First-principles data

Ni3PtGe2Si2 in Pm, at 1.5 GPa by SevenNet-l3i5 (machine-learned potential) => average volume per atom 14 Å³/atom